Q: What does rev-vdW-DF2 give for SiH3Cl* → SiH2Cl* + H* over RuSi(110) in the CsCl structure type, Ru/Si-terminated, carrying 6.2 CO/nm² (0.97 nm² cell)?
A: The Si-H distance in the transition state (breaking bond) is 3.25 Å, the magnitude of the transition state's imaginary frequency (rigid slab) is 406 cm-1, the net Bader charge on the adsorbate in the transition state is -0.31 e and the zero-point correction to the forward barrier is -0.05 eV.

Q: What does rev-vdW-DF2 give for the splitting of surface-bound Si2H6 into adsorbed SiH3SiH2 and one hydrogen adatom on the silicon-terminated (112) face of tetragonal MoSi2 precovered with 5.6 iodine atoms per square nanometer (1.24 nm² cell) (remark: the barrier may be far too high, as the path may not begin at the reactant's lowest pose; the surface itself rearranges; the layer rearranges into a higher form than its reference, and a lower one may exist; the search may have missed a lower arrangement of the layer)?
A: The Si-H distance in the transition state (breaking bond) is 2.12 Å, the magnitude of the transition state's imaginary frequency (rigid slab) is 433 cm-1, the net Bader charge on the adsorbate in the transition state is -0.25 e and the zero-point correction to the forward barrier is -0.04 eV.

Q: What does rev-vdW-DF2 give for SiHCl3(a) → SiCl3(a) + H(a) on Si-terminated NbSi2(10-12) predosed to a coverage of 16.3 F atoms/nm² (1.53 nm² cell) (remark: the layer has a lower arrangement that the search missed; the barrier may be too high, as the path starts above the reactants' lowest state; the surface itself rearranges; the layer rearranges into a higher form than its reference, and a lower one may exist; may include a further rebuilding of the surface)?
A: The Si-H distance in the transition state (breaking bond) is 2.15 Å, the magnitude of the transition state's imaginary frequency (rigid slab) is 780 cm-1, the net Bader charge on the adsorbate in the transition state is -0.15 e and the zero-point correction to the forward barrier is -0.10 eV.